Simulation summary

| Formula | Symmetry | Functional | Energy of formation [eV/atom] |
|---|---|---|---|
| monoclinic Mg3Ag4Sn2 | C2/m, #12 | DFT (r2SCAN) | -0.05 |
| cubic V6IrPt | Pm-3, #200 | DFT (r2SCAN) | -0.52 |
| trigonal Rb3KFe2O8 | P-3m1, #164 | r2SCAN+U | -1.39 |
| monoclinic Sn6TeSe2S3 | C2/m, #12 | r2SCAN+rVV10 | -0.40 |
| RbMgAlS3 | Cmcm | DFT (r2SCAN) | -1.53 |
| triclinic Rb2In2(Te4O10)(TeO3)2 | P-1, #2 | DFT (r2SCAN) | -1.39 |
| CsNa2BSeS2 | Pmmn | r2SCAN+rVV10 | -1.12 |
| orthorhombic Sr3LaMn4O12 | Pmm2, #25 | r2SCAN+U | -2.67 |
| tetragonal Sc2N | I4_1/amd, #141 | DFT (r2SCAN) | -1.40 |
| tetragonal Ti6CuGa | P4/mmm, #123 | DFT (r2SCAN) | -0.16 |
| monoclinic KNa2HgF8 | P2/m, #10 | DFT (r2SCAN) | -1.95 |
| orthorhombic KNb3O6(SeO3)2 | Pbcm, #57 | DFT (r2SCAN) | -2.19 |
| monoclinic Rb2KTlF6 | P2_1/c, #14 | DFT (r2SCAN) | -2.66 |
| monoclinic Sc6As3TeS2 | C2/m, #12 | DFT (r2SCAN) | -1.72 |
| tetragonal Y2Pd9Sn | P4/mmm, #123 | DFT (r2SCAN) | -0.75 |
| tetragonal Y2Ge3 | P4/mbm, #127 | DFT (r2SCAN) | -0.75 |